rearranged form of bare β-Si3N4(0001), recoil ejection of N from the surface, 1.50 nm² slab at 0 K, N launched at 11.79 eV along the outward normal from 0.46 Å below the top atom, 3 bonds to substrate Si, single run; r2SCAN molecular dynamics; ΔE$_{pot}$ at 4.33 fs 1.79 eV; ΔE$_{pot}$ at 9.3 fs 4.95 eV; ΔE$_{pot}$ at 14.44 fs 6.95 eV; ΔE$_{pot}$ at 22.12 fs 8.06 eV; ΔE$_{pot}$ at 33.04 fs 8.99 eV; ΔE$_{pot}$ at 48.13 fs 9.69 eV
reaction 5/4 Mo3Si(s) + SiH4(g) → 3/4 Mo5Si3(s) + 2 H2(g); r2SCAN+rVV10//rev-vdW-DF2 (remark: not checked against measurements); E$_{elec}$(products) − E$_{elec}$(reactants) -0.94 eV; reaction Gibbs energy at 200 °C with all gaseous species at partial pressures of 1 bar -1.47 eV; reaction Gibbs energy at 300 °C with all gaseous species at partial pressures of 1 bar -1.57 eV; reaction Gibbs energy at 400 °C with all gaseous species at partial pressures of 1 bar -1.67 eV
bare, unpassivated NiSi(010) (space group No. 62, Pnma setting, b shortest), W atom (in Cl3OW; bonded to O and 3 Cl, and to Si of the surface) of reacted WOCl4 (split into Cl3OW (on Ni and Si) and Cl (on Si)), adsorbed at a surface density of 0.89 × 10¹⁴ per cm²; RPBE ΔSCF on r2SCAN+rVV10 geometries (remark: not checked against measurements; the thin slab distorts; the surface is metastable, as it has a lower form; other products may be lower; less sure for a transition metal in a compound); W 4f7/2 core-level shift relative to W bonded to O and 4 Cl in gas-phase WOCl$_{4}$, with the work function of the adsorbate-free surface added -5.72 eV
carbon-depositing step CHC* → CH* + C* on silicon-terminated Mo$_{5}$Si$_{3}$(110); optB88-vdW//rev-vdW-DF2 (remark: the same calculation in rev-vdW-DF2 missed its lab check; the barrier may be far too high, as the path may not begin at the reactant's lowest pose); activation energy (E$_{a}$) relative to the adsorbed reactant state 1.73 eV
NH3 adsorbed on GaN(0001), with NH2 on three in four of the top Ga atoms and NH3 on the rest, intact molecule, surface coverage 0.95 nm^-2; r2SCAN+rVV10 (remark: the slab has an unscreened polarization field); min. nonbonded d(N···H), N in adsorbate, H in surface 2.43 angstrom; largest Δr(N–H) upon adsorption 0.001 angstrom
reduced-density amorphous InGaZnO$_{4}$ (ρ = 5.53 g cm⁻³), O atom (bonded to 1 In, 1 Ga and 1 Zn; 3.50 Å from the defect) at an O vacancy holding two H (charge 0; as two H on metals; the missing O was bonded to 4 In; nearest metals In at 2.1 Å, In at 2.3 Å, In at 2.3 Å, In at 2.5 Å and Zn at 3.5 Å); HSE06 on r2SCAN geometries (remark: such values missed their lab check; a learned potential made the glass; the structure isn't a minimum in HSE06); C_Q(¹⁷O) 5.95 MHz
overall reaction MoCl$_{4}$(g) + (4/3) (CH$_{3}$)$_{3}$CNH$_{2}$(g) → Mo(s) + (4/3) CH$_{3}$C(CH$_{2}$)CH$_{3}$(g) + (2/3) N$_{2}$(g) + 4 HCl(g); ωB97M-V with measured sublimation enthalpies (remark: this method missed its lab check); heat of reaction at 298 K (ΔH) 1.04 eV
monoclinic HfO$_{2}$ (P2$_{1}$/c), defect pair of fluorine incorporated on the oxygen sublattice and carbon incorporated on the oxygen sublattice, global-minimum configuration found for each charge state; hybrid DFT (HSE06) (remark: the pair may not be bound; the supercell may bias an open shell's anisotropy; not checked against measurements); E$_{f}$(strained) − E$_{f}$(unstrained) for q = +4 at E$_{F}$ = E$_{VBM}$, hydrostatic ΔV/V$_{0}$ = -1.5% 7 meV; E$_{f}$(strained) − E$_{f}$(unstrained) for q = +4 at E$_{F}$ = E$_{VBM}$, hydrostatic ΔV/V$_{0}$ = +1.5% -78 meV; change in defect formation energy at -2% biaxial strain in the (001) plane for charge state +4, with the Fermi level at the VBM -92 meV; change in defect formation energy at +2% biaxial strain in the (001) plane for charge state +4, with the Fermi level at the VBM -239 meV; change in defect formation energy at -1% strain under uniaxial stress along [100], charge state +4, Fermi level at the VBM -75 meV; change in defect formation energy at +1% strain under uniaxial stress along [100], charge state +4, Fermi level at the VBM 56 meV
InAl$_{7}$N$_{8}$ (Cm), arsenic incorporated on the aluminum sublattice, ordered compound, not a random alloy, Wyckoff site 2a, 4 × N at d$_{avg}$ = 1.91 Å; r2SCAN with HSE06 band edges; highest stable defect charge state 2 e
L12 MgAg$_{3}$, single-crystalline, specularity parameter p = 0, average over crystal orientations; r2SCAN + a Boltzmann size-effect model (remark: not checked against measurements; its bulk resistivity comes from a calculation that missed its lab check); 295 K resistivity of a 5 nm-thick film 10.4 uOhm cm; 295 K resistivity of a 10 nm-thick film 7.00 uOhm cm; 295 K resistivity of a 20 nm-thick film 5.07 uOhm cm; 295 K resistivity of a 50 nm-thick film 3.80 uOhm cm
dissociation of cyclo[CH$_{2}$CH$_{2}$CHCHCH]* into CpH* and H* on the Ru(10-15) surface; harmonic transition-state theory on RPBE//rev-vdW-DF2; base-10 logarithm of the forward reaction rate constant in s⁻¹ at 200 °C 10.8; base-10 logarithm of the forward reaction rate constant in s⁻¹ at 300 °C 11.2; base-10 logarithm of the forward reaction rate constant in s⁻¹ at 400 °C 11.4; log10 of the reverse rate coefficient in s⁻¹ per surface site at 300 °C, for unit coverages of the reacting species 7.1
the 180° domain wall on (11-20) in wurtzite AlN, the armchair inversion boundary; HSE06 on r2SCAN+rVV10 geometries (remark: not checked against measurements); domain wall energy 289.2 mJ/m²; DW migration barrier (whole wall, one step) 301.5 mJ/m²